DFT results

When Bi2GeTe4 [R-3m] is calculated with r²SCAN+D4, the total magnetic moment per atom is 0.00 Bohr magnetons per atom. When MnFe14Si [Cmmm] is calculated with r²SCAN, the total magnetic moment per atom is 2.43 Bohr magnetons per atom. When Ag2Al2Se3S [C2] is calculated with r²SCAN+rVV10, the total magnetic moment per atom is 0.00 Bohr magnetons per atom. We ran r²SCAN on W17O47 [P2/m] (remark: the magnetic order is undecided) and found that its total magnetic moment per atom is 0.00 Bohr magnetons per atom. We ran HSE06 on Cu6MoO8 [Pm-3] (remark: the magnetic order is undecided) and found that its total magnetic moment per atom is 0.00 Bohr magnetons per atom. When Rb2AlF5 [P4/mmm] is calculated with r²SCAN, the total magnetic moment per atom is 0.00 Bohr magnetons per atom. When Ba7AlTa16O48 [P1] is calculated with PBEsol (remark: the magnetic order is undecided), the total magnetic moment per atom is 0.01 Bohr magnetons per atom. We ran r²SCAN on ErWC2 [R-3m] (remark: 4f moments left out) and found that its total magnetic moment per atom is 0.00 Bohr magnetons per atom. When YAsP4 [P21/m] is calculated with r²SCAN+rVV10, the total magnetic moment per atom is 0.00 Bohr magnetons per atom. When Bi7RuSb24S48 [Cm] is calculated with r²SCAN+rVV10, the total magnetic moment per atom is 0.00 Bohr magnetons per atom. We ran HSE06 on pyrochlore Mn2Sc2O7 and found that its total magnetic moment per atom is 0.55 Bohr magnetons per atom. We ran r²SCAN on Zr2IrGa8 [P4/mmm] and found that its total magnetic moment per atom is 0.00 Bohr magnetons per atom. When Sb2Se2S [R-3m] is calculated with r²SCAN+rVV10, the total magnetic moment per atom is 0.00 Bohr magnetons per atom. When LiZr31Ga16 [Fmm2] is calculated with r²SCAN (remark: the magnetic order is undecided), the total magnetic moment per atom is 0.00 Bohr magnetons per atom. We ran LDA on HfZr2N [Cmc21] and found that its total magnetic moment per atom is 0.00 Bohr magnetons per atom. When CaCd2P2 [P-3m1] is calculated with HSE06, the total magnetic moment per atom is 0.00 Bohr magnetons per atom. We ran r²SCAN on AgHgS [C2/m] and found that its total magnetic moment per atom is 0.00 Bohr magnetons per atom. When Zr7Co3 [P63mc] is calculated with BEEF-vdW, the total magnetic moment per atom is 0.00 Bohr magnetons per atom. When Au3Al(NO2)4(NO3)16 [P-1] is calculated with HSE06+D3, the total magnetic moment per atom is 0.00 Bohr magnetons per atom. When Na2CuIn2 [R-3m] is calculated with r²SCAN, the total magnetic moment per atom is 0.00 Bohr magnetons per atom. We ran HSE06+D3 on Ba2Cu2ZrS5 [C2/m] and found that its total magnetic moment per atom is 0.00 Bohr magnetons per atom. We ran HSE06 on ScNbO4 [C2/m] and found that its total magnetic moment per atom is 0.00 Bohr magnetons per atom. When Gd2GeO5 [P21/c] is calculated with r²SCAN (remark: the magnetic order is undecided), the total magnetic moment per atom is 0.00 Bohr magnetons per atom. We ran r²SCAN+rVV10 on Mg2HgCdS4 [P-4m2] and found that its total magnetic moment per atom is 0.00 Bohr magnetons per atom.